| crystal | space group | system | functional | result |
|---|---|---|---|---|
| monoclinic SnTeS4 | P2/m | free-standing 2D crystal, 1 layer | rVV10 | calculated band gap 0.79 eV |
| (11-20)-oriented rhombohedral Ni3Cu surface | R-3m | 6.2 Å film | r2SCAN | net moment 0.54 μB/atom |
| (010)-oriented orthorhombic Hg3Zn2SeTe4 surface | Imm2 | 6.6 Å film | HSE06 | calculated band gap 1.54 eV |
| trigonal GaAl3N2As2 | P3m1 | neutral As-on-Ga antisite (As_Ga), 32-atom cell, from the pure elements | r2SCAN | defect formation energy 2.53 eV |